Computed values

| formula | case | theory | remark | result |
|---|---|---|---|---|
| WCp2H2 adsorbed on hydroxylated α-Al2O3(0001), with 15.3 bridging OH per nm² | adsorbed as the whole molecule, 0.73 per square nanometre | rev-vdW-DF2//r²SCAN+rVV10 | not checked against measurements | energy of adsorption, negative when adsorption is favorable -0.85 eV |
| MeCHO adsorbed on α-cristobalite SiO2(101) with 4.9 single silanols per nm² | adsorbed as the whole molecule, 0.61 per square nanometre | rev-vdW-DF2//r²SCAN+rVV10 | the same calculation in r2SCAN+rVV10 missed its lab check; at best metastable, as a reacted form is lower in r2SCAN+rVV10 | energy of adsorption, negative when adsorption is favorable -0.67 eV |
| Al(CH<sub>3</sub>)<sub>2</sub>Cl/Mo(321) | - | RPBE//rev-vdW-DF2 | the same calculation in rev-vdW-DF2 missed its lab check; some starts fell apart, so it may be short-lived | E<sub>ad</sub> (negative = bound) -1.40 eV; energy of formation from Al(s), CH<sub>4</sub>(g), HCl(g) and H<sub>2</sub>(g) -1.15 eV |
| AlMe3/Si(100)-(2×1):F with one F on each dimer atom | adsorbed as the whole molecule, 0.85 per square nanometre | CCSD(T)-corrected RPA+rSE//r²SCAN+rVV10 | not checked against measurements; counts from the monomer, though the vapour can be largely dimers; at best metastable, as a reacted form is lower in r2SCAN+rVV10 | energy of adsorption, negative when adsorption is favorable -0.58 eV |
| AlCl3 on hydroxylated monoclinic HfO2(001) with 7.6 bridging OH per nm² | coverage 0.95 × 10¹⁴ cm⁻², molecular state | HSE06-D3//r²SCAN+rVV10 | not checked against measurements; counts from the monomer, though the vapour can be largely dimers; at best metastable, as a reacted form is lower in r2SCAN+rVV10 | energy of adsorption, negative when adsorption is favorable -3.00 eV |
| HCHO/Ru(10-15) | - | RPBE//rev-vdW-DF2 | the same calculation in rev-vdW-DF2 missed its lab check | E<sub>ad</sub> (negative = bound) -1.20 eV; ΔE<sub>form</sub> with CH<sub>4</sub>, H<sub>2</sub>O and H<sub>2</sub> gases as the energy reference 1.17 eV |